Computed values

BaCaCu₂O₄ [Amm2], at p = 8 GPa by DFT-PBE -> volume 14.0 Å³/atom
Co₄Fe₅Ni [R3̄m], (0001)-plane biaxial strain: +0.75% by EAM (force field) -> volume 11.5 Å³/atom
LuNi₄Si₄Y [C2/m], (001)-plane biaxial strain: +0.75% by SevenNet-l3i5 (machine-learned potential) -> volume 14.9 Å³/atom
Ca3PSb [P3m1], at 2 GPa by MACE-MPA-0 (machine-learned potential) -> volume 28.8 Å³/atom